Within r2SCAN, NASICON-type NaZr2P3O12 is found to have a r2SCAN gap without the coupling of 4.98 eV.
Within r2SCAN, GaBiSr2Se5 in Cmc2_1 is found to have a r2SCAN gap without the coupling of 1.32 eV.
Pb2SrBr6 in R-3m was studied in r2SCAN, where its r2SCAN gap without the coupling equals 2.89 eV.
Within r2SCAN, Zn4B6O12Te in I-43m is found to have a r2SCAN gap without the coupling of 5.12 eV.